crystal & symmetry & case & method & remark & result \\
\hline
Ni5Ag3 & Cmmm & - & SevenNet-0 (machine-learned potential) & - & E_form 0.24 eV per atom \\
MoNb₂Al & Immm & - & r2SCAN-L & - & electronic density of states near the Fermi level (within about 0.2 eV) 0.818 states/eV per atom; Fermi velocity averaged over the Fermi surface 3.017 10⁵ m/s \\
SnZrTe₄ & Cmc2₁ & - & r2SCAN+rVV10 & - & E_form -0.64 eV per atom \\
CO2-III & Cmce & at 0.5 GPa & r2SCAN+D3(BJ) & - & electron effective mass 0.71 m₀ \\
AlAg₄Ca₅ & P4/mmm & - & PBEsol & - & B_0 42 GPa \\
C₆H₆N₄O₂ & P1̄ & (001) biaxial strain, ε = +3% & HSE06+D3 & - & d_max from N to its first coordination shell 1.335 angstrom; strain perpendicular to the (001) plane -3.144 % \\
Hf2CoN2 & I4/mmm & - & PBEsol & doubtful & maximum local spin moment 0.226 Bohr magnetons \\
AlAu₂Pd₃ & Cmmm & (001) biaxial strain, ε = -3% & r²SCAN & - & d_max from Pd to its first coordination shell 3.350 angstrom; strain perpendicular to the (001) plane 4.971 % \\
Ga₃Co₄W & P4/mmm & - & PET-OMat-S (machine-learned potential) & - & G_Hill 88.72 GPa; Young's modulus E in the Hill approximation 231.2 GPa; elastic stiffness c11 304.1 GPa; elastic stiffness c12 132.2 GPa; elastic stiffness c13 162.6 GPa; elastic stiffness c33 239.1 GPa \\
Ga₂Cr₂SeS₅ & Cm & spin polarisation off & r2SCAN+rVV10 & - & a 16.84 angstrom; unit-cell parameter b 3.412 angstrom; lattice parameter c 6.231 angstrom; density 4.508 g/cm3; mean nearest-neighbour distance 2.248 angstrom \\
WZn₂MnO₆ & P1 & parallel spin configuration & BLYP & - & calculated energy band gap 0.91 eV \\
WPbBa₂O₆ & C2/m & - & r²SCAN & doubtful & m_h* (harmonic average over directions) 0.437 m₀ \\
Zn₂Ni₄Zr₃ & C2/m & - & MACE-MPA-0 (machine-learned potential) & - & B_0 117 GPa \\
Cu₂UP₂ & P3̄m1 & (101̄0) biaxial strain, ε = +0.75% & PBEsol & - & cell volume per atom 16.3 Å³ per atom \\
Ta4Ni3 & P6/mmm & - & PBEsol+DMFT & - & calculated energy band gap 0.00 eV \\
Sn₃Si₃C₄Ge₂ & P3m1 & pressurized to 1 GPa & r2SCAN+rVV10 & - & a 3.349 angstrom; lattice parameter c 20.43 angstrom; density 5.305 g/cm3; mean nearest-neighbour distance 2.060 angstrom; shortest Sn–neighbor distance in the first coordination shell 2.082 angstrom; d_max from Sn to its first coordination shell 2.257 angstrom \\